Simulation summary

## diamond cubic Si (space group Fd-3m), complex of a Co interstitial and Sn on a lattice site, charge +1, spin 1, about C2v symmetry, nucleus: Si with 4 Si at 2.35 to 2.36 Å, 4.53 Å from the atom with the most spin, mean of 4 alike
r2SCAN on HSE06 geometries results
spin density integrated over the atom's Voronoi cell: 0.010 electrons

## bixbyite In2O3 (space group Ia-3), Ga on In's site next to Ga on In's site, charge +1, spin 1/2, on the In site with 6 O at a mean 2.18 Å and the In site with 6 O at a mean 2.19 Å, about C1 symmetry, nucleus: In with 6 O at 2.13 to 2.27 Å, 4.78 Å from the atom with the most spin
HSE06 results
spin density integrated over the atom's Voronoi cell: 0.000 electrons
local s-channel spin population (PAW-sphere projection): -0.001 electrons
d-orbital spin population in the atom's PAW sphere: 0.002 electrons

## zinc-blende GaP, Hf incorporated on the Ga sublattice, charge -1, spin 1, about C3v symmetry, nucleus: Ga with 4 P at 2.34 to 2.37 Å, 3.88 Å from the atom with the most spin, mean of 3 alike
DD-PBE0 on HSE06 geometries results
spin density integrated over the atom's Voronoi cell: 0.021 electrons

## HfZrO4 (hafnium zirconium oxide) (space group Pc), complex of Si incorporated on the Hf sublattice and La incorporated on the Hf sublattice, polar orthorhombic phase, Hf and Zr in alternate (001) planes, charge 0, spin 1/2, about C1 symmetry, nucleus: La with 8 O at 2.32 to 2.91 Å, part of the defect, 4.56 Å from the atom with the most spin
DD-PBE0 on HSE06 geometries results
remark: a lower, rearranged state exists
spin density integrated over the atom's Voronoi cell: 0.007 electrons

## rutile SnO2, Rh incorporated on the Sn sublattice, charge +1, spin 1, about D2h symmetry, nucleus: Sn with 6 O at 2.06 to 2.08 Å, 5.87 Å from the atom with the most spin, mean of 4 alike
HSE06 results
spin density integrated over the atom's Voronoi cell: 0.000 electrons

## rutile TiO2 (space group P4_2/mnm), Mo incorporated on the Ti sublattice, charge -1, spin 3/2, about D2h symmetry, nucleus: Mo with 6 O at 2.05 to 2.06 Å, part of the defect and with the most spin
HSE06 results
spin density integrated over the atom's Voronoi cell: 2.177 electrons
local s-channel spin population (PAW-sphere projection): 0.009 electrons
spin-up minus spin-down p occupation in the atom's PAW sphere: -0.003 electrons
d-orbital spin population in the atom's PAW sphere: 1.974 electrons
f-orbital spin population in the atom's PAW sphere: 0.002 electrons

## argutite (GeO2), Co incorporated on the Ge sublattice, charge 0, spin 1/2, about D2h symmetry, nucleus: Co with 6 O at 1.87 Å, part of the defect and with the most spin
DD-PBE0 on HSE06 geometries results
spin density integrated over the atom's Voronoi cell: 1.002 electrons

## 4H-SiC, complex of Ti incorporated on the Si sublattice and Cl incorporated on the C sublattice, 4H polytype, charge -1, spin 1, on the quasi-cubic site of C and the quasi-cubic site of Si, about Cs symmetry, nucleus: Si with 4 C at 1.82 to 1.94 Å, 2.69 Å from the atom with the most spin, mean of 2 alike
r2SCAN on HSE06 geometries results
spin density integrated over the atom's Voronoi cell: 0.043 electrons

## quartz (SiO2) (space group P3_221), Hg incorporated on the Si sublattice, charge -1, spin 1/2, about C2 symmetry, nucleus: Si with 4 O at 1.60 to 1.62 Å, 6.23 Å from the atom with the most spin, mean of 2 alike
DD-PBE0 on HSE06 geometries results
spin density integrated over the atom's Voronoi cell: 0.001 electrons

## HfO2 (space group Pca21), N on O's site next to Si on Hf's site, charge 0, spin 1/2, on the O site with 3 Hf at a mean 2.10 Å, about C1 symmetry, nucleus: Hf with 6 O at 2.11 to 2.29 Å and 1 N at 2.29 Å, 2.29 Å from the atom with the most spin
r2SCAN on HSE06 geometries results
remark: this charge is never the stable one; the electron may be partly the host's own
spin density integrated over the atom's Voronoi cell: -0.009 electrons

## monoclinic ZrO2 (space group P21/c), Cr on Zr's site, charge 0, spin 1, about C1 symmetry, nucleus: Zr with 7 O at 2.06 to 2.28 Å, 3.27 Å from the atom with the most spin
PBEsol on HSE06 geometries results
spin density integrated over the atom's Voronoi cell: 0.009 electrons

## diamond (C), complex of interstitial C and Al on a lattice site, charge -2, spin 1/2, about Cs symmetry, nucleus: C with 4 C at 1.50 to 1.56 Å, 2.17 Å from the atom with the most spin, mean of 2 alike
r2SCAN on HSE06 geometries results
spin density integrated over the atom's Voronoi cell: 0.033 electrons

## zinc-blende SiGe (space group F-43m), S incorporated on the Si sublattice, an ordered alloy, charge +1, spin 1/2, about Td symmetry, nucleus: Ge with 4 Si at 2.40 to 2.41 Å, 3.83 Å from the atom with the most spin, mean of 12 alike
HSE06 results
spin density integrated over the atom's Voronoi cell: 0.009 electrons
local s-channel spin population (PAW-sphere projection): 0.002 electrons
spin-up minus spin-down p occupation in the atom's PAW sphere: 0.002 electrons
d-orbital spin population in the atom's PAW sphere: 0.001 electrons

## ZrSiO4 (space group I4_1/amd), oxygen divacancy, charge +1, spin 1/2, about C2v symmetry, nucleus: Si with 2 O at 1.65 Å, with the most spin
PBEsol on HSE06 geometries results
spin density integrated over the atom's Voronoi cell: 0.321 electrons

## cubic Y2O3, complex of a H interstitial and Al incorporated on the Y sublattice, charge +2, spin 1/2, on the Y site with 6 O at a mean 2.28 Å, about C1 symmetry, nucleus: Y with 6 O at 2.19 to 2.41 Å, 2.32 Å from the atom with the most spin
PBEsol on HSE06 geometries results
spin density integrated over the atom's Voronoi cell: -0.005 electrons

## hexagonal La2O3 (space group P-3m1), complex of N incorporated on the O sublattice and Ge incorporated on the La sublattice, charge +3, spin 1/2, on the O site with 4 La at a mean 2.39 Å, about C1 symmetry, nucleus: La with 7 O at 2.30 to 2.82 Å, 3.64 Å from the atom with the most spin
r2SCAN on HSE06 geometries results
spin density integrated over the atom's Voronoi cell: 0.004 electrons